dicobalt hexacarbonyl tert-butylacetylene adsorbed on bare Si(100), with buckled dimers (p(2×2)), coverage 0.42 per nm², intact; RPBE-D3//r²SCAN+rVV10 (remark: the same calculation in r2SCAN+rVV10 missed its lab check; partly dissociated, with a bond stretched by over 18%); adsorbate binding energy Eb (more negative = stronger binding) -1.60 eV
Mn(MeCp)(CO)3 adsorbed on bare Cu(111), coverage 1.14 per nm², intact; vdW-DF2 (remark: the same calculation in r2SCAN+rVV10 missed its lab check); adsorbate binding energy Eb (more negative = stronger binding) -0.53 eV